First-principles data

dissociation of adsorbed SiH2Cl2 into adsorbed SiH2Cl and adsorbed Cl on Ni-terminated δ-Ni2Si(100), axes ordered b < a < c, at a CO precoverage of 5.7 nm⁻², 1.05 nm² surface supercell / optB88-vdW//rev-vdW-DF2 (remark: the same calculation in rev-vdW-DF2 missed its lab check on clean surfaces' barriers; the layer rearranges into a higher form than its reference, and a lower one may exist; the barrier may be too high, as the path starts above the reactants' lowest state; the saddle has no imaginary mode on a rigid slab; the barrier may be too low, as DFT didn't follow the whole path) / activation barrier for the back reaction starting from separately adsorbed products: 0.97 eV
Si3H8* → SiH3SiH2SiH2* + H* on Br-precovered, Si-terminated tetragonal MoSi2(112) (6.5 Br/nm²), 1.24 nm² surface supercell / rev-vdW-DF2 (remark: this method missed its lab check on clean surfaces' barriers; the surface itself rearranges; the layer rearranges into a higher form than its reference, and a lower one may exist; the layer has a lower arrangement that the search missed) / activation barrier for the back reaction starting from separately adsorbed products: 1.15 eV
the reaction NiCl2* → NiCl* + Cl* on Al/Ni-terminated NiAl(110) precovered with 7.5 Cl per nm², 0.94 nm² cell / RPBE//rev-vdW-DF2 (remark: the saddle has no imaginary mode on a rigid slab; the layer rearranges into a higher form than its reference, and a lower one may exist) / activation barrier for the back reaction starting from separately adsorbed products: 1.14 eV / transition-state energy referenced to the vapor-phase reactant: -0.37 eV / change in transition-state energy from the clean surface, with both energies relative to the gas: 1.27 eV
SiH3CH3(ads) → SiH2CH3(ads) + H(ads) on Si-terminated TaSi2(10-12), N(CH3)2-precovered at 3.9 nm⁻², 1.53 nm² surface supercell / RPBE//rev-vdW-DF2 (remark: the surface itself rearranges; the layer rearranges into a higher form than its reference, and a lower one may exist; getting through the layer probably has a higher barrier) / activation barrier for the back reaction starting from separately adsorbed products: 0.87 eV / transition-state energy referenced to the vapor-phase reactant: 0.91 eV / change in transition-state energy from the clean surface, with both energies relative to the gas: 0.91 eV
the reaction H2* → 2 H* on Ru(10-15) precovered with 1.8 chd per nm², 1.69 nm² cell, chd: 1,3-cyclohexadiene / optB88-vdW//rev-vdW-DF2 (remark: the same calculation in rev-vdW-DF2 missed its lab check on clean surfaces' barriers) / activation barrier for the back reaction starting from separately adsorbed products: 0.69 eV / transition-state energy referenced to the vapor-phase reactant: -0.46 eV
SiH3Cl(ads) → SiH2Cl(ads) + H(ads) on Si-terminated RhSi(011), MnP structure with axes b < a < c, at an Cl precoverage of 8.8 nm⁻², 1.58 nm² surface supercell / RPBE//rev-vdW-DF2 (remark: the layer rearranges into a higher form than its reference, and a lower one may exist; an adsorbed state may be short-lived) / activation barrier for the back reaction starting from separately adsorbed products: 1.10 eV
the reaction SiH4* → SiH3* + H* on Ru/Si-terminated CsCl-type RuSi(110) precovered with 2.1 tmm per nm², 0.97 nm² cell, tmm: trimethylenemethane / RPBE//rev-vdW-DF2 / activation barrier for the back reaction starting from separately adsorbed products: 0.47 eV / transition-state energy referenced to the vapor-phase reactant: -0.56 eV
decomposition of N2O* to N2* + O* over Mo(110) in the presence of coadsorbed cyclopentadienyl (Cp) at 2.3 nm⁻², 1.75 nm² surface supercell / rev-vdW-DF2 (remark: this method missed its lab check on clean surfaces' barriers) / activation barrier for the back reaction starting from separately adsorbed products: 2.96 eV / transition-state energy referenced to the vapor-phase reactant: -3.23 eV
decomposition of surface-bound CH3CH2OH to surface-bound CH3CH2O and H on Ir(111) with 2.9 coadsorbed CH2CHCH2 per nm², 1.03 nm² surface supercell / optB88-vdW//rev-vdW-DF2 (remark: the same calculation in rev-vdW-DF2 missed its lab check on clean surfaces' barriers; the layer rearranges into a higher form than its reference, and a lower one may exist) / activation barrier for the back reaction starting from separately adsorbed products: 0.64 eV
surface step SiH3CH3* → CH3* + SiH3* on Si-terminated C54-TiSi2(111) with a preadsorbed I coverage of 5.9 nm⁻², 1.36 nm² surface supercell / r2SCAN+rVV10//rev-vdW-DF2 (remark: the same calculation in rev-vdW-DF2 missed its lab check on clean surfaces' barriers; the surface itself rearranges; the layer has a lower arrangement that the search missed; DFT didn't follow the whole path) / activation barrier for the back reaction starting from separately adsorbed products: 1.48 eV
reaction W(CH3)* → W* + CH3* on Si-terminated tetragonal WSi2(112) precovered with 4.8 CH per nm², 1.24 nm² surface supercell / rev-vdW-DF2 (remark: this method missed its lab check on clean surfaces' barriers; the layer rearranges into a higher form than its reference, and a lower one may exist; the surface itself rearranges; only an estimate, as no saddle converged) / activation barrier for the back reaction starting from separately adsorbed products: 1.63 eV
dissociation of adsorbed SiH2Cl2 into adsorbed SiHCl2 and adsorbed H on the Si-terminated (011) surface of IrSi (b < a < c setting) precovered with 7.6 Si per nm², 1.57 nm² surface supercell / rev-vdW-DF2 (remark: this method missed its lab check on clean surfaces' barriers; a pose with a barely broken bond is lower; an adsorbed state may be short-lived) / activation barrier for the back reaction starting from separately adsorbed products: 1.12 eV
reaction SiH3Cl* → SiH3* + Cl* on Si-terminated PtSi(011) (axes b < a < c) precovered with 17.7 Pt per nm², 1.58 nm² surface supercell / rev-vdW-DF2 (remark: this method missed its lab check on clean surfaces' barriers; a bond is so stretched that an adsorbate may be little more than its pieces; the path may rise further; only an estimate, as no saddle converged; further bonds break past the saddle; the top lies below the separated reactants or products) / activation barrier for the back reaction starting from separately adsorbed products: 1.17 eV
the reaction SiH3CH3* → SiH2CH3* + H* on Ni/Si-terminated NiSi(111) precovered with 8.6 CO per nm², 1.16 nm² cell / RPBE//rev-vdW-DF2 (remark: the surface itself rearranges; the layer rearranges into a higher form than its reference, and a lower one may exist) / activation barrier for the back reaction starting from separately adsorbed products: 1.51 eV
SiHCl3* dissociation to SiHCl2* + Cl* over Si-precovered, Si-terminated NbSi2(10-12) (13.7 adatoms/nm²), 1.53 nm² surface supercell / r2SCAN+rVV10//rev-vdW-DF2 (remark: the same calculation in rev-vdW-DF2 missed its lab check on clean surfaces' barriers; the surface itself rearranges; the layer has a lower arrangement that the search missed) / activation barrier for the back reaction starting from separately adsorbed products: 2.04 eV
the reaction SiHCl3* → SiHCl2* + Cl* on Si-terminated Mo3Si(110) precovered with 3.7 N(CH3)2 per nm², 1.35 nm² cell / RPBE//rev-vdW-DF2 (remark: the layer rearranges into a higher form than its reference, and a lower one may exist; the barrier may be too high, as the path starts above the reactants' lowest state; the search may have missed a lower arrangement of the layer; a lower path may have been missed; DFT didn't follow the whole path) / activation barrier for the back reaction starting from separately adsorbed products: 1.73 eV
the reaction Rh(CO)2* → Rh(CO)* + CO* on Al/Rh-terminated RhAl(110) precovered with 5.9 Al(CH3) per nm², 1.01 nm² cell / r2SCAN+rVV10//rev-vdW-DF2 (remark: the same calculation in rev-vdW-DF2 missed its lab check on clean surfaces' barriers; the layer rearranges into a higher form than its reference, and a lower one may exist; the saddle has no imaginary mode on a rigid slab) / activation barrier for the back reaction starting from separately adsorbed products: 1.23 eV
surface reaction AlH(CH3)2(a) → AlH(CH3)(a) + CH3(a) on Al-terminated RuAl(100) with F preadsorbed at 13.0 atoms nm⁻², 1.07 nm² surface supercell / RPBE//rev-vdW-DF2 (remark: a bond is so stretched that an adsorbate may be little more than its pieces; the layer rearranges into a higher form than its reference, and a lower one may exist; the surface itself rearranges; the barrier may be too high, as the path starts above the reactants' lowest state; the saddle has no imaginary mode on a rigid slab; the saddle is mainly another motion than the bond's breaking) / activation barrier for the back reaction starting from separately adsorbed products: 2.98 eV
surface reaction SiH2I2(ads) → SiHI2(ads) + H(ads) on Co/Si-terminated CoSi(100) initially covered with CH2CHCH2 at 3.4 per nm², 1.17 nm² surface supercell / optB88-vdW//rev-vdW-DF2 (remark: the same calculation in rev-vdW-DF2 missed its lab check on clean surfaces' barriers; the layer rearranges into a higher form than its reference, and a lower one may exist) / activation barrier for the back reaction starting from separately adsorbed products: 0.14 eV / transition-state energy referenced to the vapor-phase reactant: -1.41 eV
the reaction HF* → F* + H* on Rh(111) precovered with 11.9 F per nm², 1.01 nm² cell / rev-vdW-DF2 (remark: this method missed its lab check on clean surfaces' barriers; the barrier may be too high, as the path starts above the reactants' lowest state; a lower path, on which other bonds change too, may exist; only an estimate, as no saddle converged) / activation barrier for the back reaction starting from separately adsorbed products: 0.25 eV / transition-state energy referenced to the vapor-phase reactant: 1.92 eV
the reaction AlH(CH3)2* → AlH(CH3)* + CH3* on Al/Ir-terminated IrAl(110) precovered with 15.6 Ir per nm², 1.02 nm² cell / RPBE//rev-vdW-DF2 (remark: a bond is so stretched that an adsorbate may be little more than its pieces; an adsorbed state may be short-lived; further bonds break past the saddle) / activation barrier for the back reaction starting from separately adsorbed products: 1.31 eV
the reaction SiH2Cl2* → SiHCl2* + H* on Si-terminated CoSi2(111) precovered with 2.7 Me-amd per nm², 1.49 nm² cell, Me-amd: N,N'-dimethylacetamidinate / r2SCAN+rVV10//rev-vdW-DF2 (remark: the same calculation in rev-vdW-DF2 missed its lab check on clean surfaces' barriers; the layer rearranges into a lower form than its reference; the layer has a lower arrangement that the search missed) / activation barrier for the back reaction starting from separately adsorbed products: 1.04 eV
adsorbed AlH(CH3)2 splitting into adsorbed AlH(CH3) and adsorbed CH3 on the Al-terminated (110) facet of Al3Ta, precovered with 8.6 CH3O nm⁻², 1.4 nm² surface supercell / r2SCAN+rVV10//rev-vdW-DF2 (remark: the same calculation in rev-vdW-DF2 missed its lab check on clean surfaces' barriers; the surface itself rearranges; the layer rearranges into a lower form than its reference; an adsorbed state may be short-lived; the layer rearranges into a higher form than its reference, and a lower one may exist; the layer has a lower arrangement that the search missed; only an estimate, as no saddle converged) / activation barrier for the back reaction starting from separately adsorbed products: 1.00 eV
reaction AlH(CH3)2* → AlH(CH3)* + CH3* on Al/Sc-terminated Al3Sc(111) precovered with 2.5 (MeCp) per nm², 2.03 nm² surface supercell / RPBE//rev-vdW-DF2 (remark: the surface itself rearranges; may include a further rebuilding of the surface) / activation barrier for the back reaction starting from separately adsorbed products: 0.62 eV / transition-state energy referenced to the vapor-phase reactant: 0.59 eV